Computed values

Q: What does DFT-r2SCAN give for Rh$_4$Ti$_2$Zn$_3$ (space group P$\bar{3}$m1, trigonal)?
A: The wavelength of the dip in R(λ) is 420 nm and the reflectance at the local minimum of the reflection spectrum is 51 %.

Q: What does DFT-r2SCAN give for GaPt$_2$ScSr (space group I$\bar{4}$m2, tetragonal)?
A: The wavelength of the dip in R(λ) is 450 nm and the reflectance at the local minimum of the reflection spectrum is 35 %.